{"formula": "Ba2La(CO3)3F", "sg": "P21/m", "case": "(013) surface, ending in F over 4 O, from the bulk band edges", "xc": "r2SCAN", "ionization potential [eV]": 6.29}
{"formula": "Ba2Ag2NiO2Se2", "sg": "I4/mmm", "case": "(001) surface, ending in half a plane of Se over 2 Ag, from the bulk band edges", "xc": "r2SCAN", "ionization potential [eV]": 5.92}
{"formula": "Cs₃AlGe₂O₇(010) surface", "sg": "C2/c, monoclinic", "case": "terminated by 2 Cs over O, from the bulk band edges", "xc": "r2SCAN", "ionization potential [eV]": 4.47}
{"formula": "AgCoPO₄(011) surface", "sg": "P1̄, triclinic", "case": "terminated by O over O and AgCoP, from the bulk band edges", "xc": "HSE06", "ionization potential [eV]": 6.82}
{"formula": "CuH(101̄0) surface", "sg": "P6₃mc, hexagonal", "case": "terminated by CuH over CuH, from the bulk band edges", "xc": "HSE06", "ionization potential [eV]": 5.03}
{"formula": "Sr2BiIrO6", "sg": "R-3", "case": "(11-20) surface, ending in O over O and O, from the bulk band edges", "xc": "r2SCAN", "ionization potential [eV]": 4.51}
{"formula": "Nd₃Au₃Bi₄(110) surface", "sg": "I4̄3d, cubic", "case": "terminated by NdAu over Bi, from the bulk band edges", "xc": "HSE06", "remark": "4f levels left out", "ionization potential [eV]": 4.26}
{"formula": "Ba4CaS5", "sg": "R-3m", "case": "(10-17) surface, ending in half a plane of Ca over S, from the bulk band edges", "xc": "HSE06", "ionization potential [eV]": 4.77}
{"formula": "Ba₄Sn₃O₁₀(001) surface", "sg": "I4/mmm, tetragonal", "case": "terminated by O over Ba, from the bulk band edges", "xc": "HSE06", "ionization potential [eV]": 4.80}
{"formula": "Sr₄AlNbO₈(100) surface", "sg": "P2₁/c, monoclinic", "case": "terminated by Sr over O, from the bulk band edges", "xc": "r2SCAN", "ionization potential [eV]": 3.45}
{"formula": "Zn2SnO4", "sg": "P4122", "case": "(100) surface, ending in half a plane of Zn2O4 over ZnSn, from the bulk band edges", "experiment": "Zn2SnO4 (Fd-3m): ionisation energy = 7.94 eV", "xc": "r2SCAN", "ionization potential [eV]": 6.31}
{"formula": "Ba₂Si₅N₈(010) surface", "sg": "Pmn2₁, orthorhombic", "case": "terminated by Si over 2 N, from the bulk band edges", "xc": "HSE06", "ionization potential [eV]": 4.40}